DFT results

We ran TASK on V_O–N complex near the a-HfO2/a-InGaZn4O7 interface (at a depth of 2.7 Å in amorphous InGaZn4O7 from interface 1) (remark: one site in one model; includes a wider rearrangement of the stack; the same calculation in HSE06 missed its lab check) and found that its transition level above valence band of amorphous InGaZn4O7 (+3/+2) is 1.01 eV.

We ran HSE06 on a vacant O site with NH introduced, near the interface of amorphous Al2O3 on amorphous InGaZn4O7 (at a depth of 0.2 Å in amorphous Al2O3 from interface 1) (remark: one site in one model; the glass itself may hold the carrier; the passivant doesn't stay bonded at the defect; this method missed its lab check) and found that its transition level above valence band of amorphous InGaZn4O7 (+2/0) is 0.92 eV.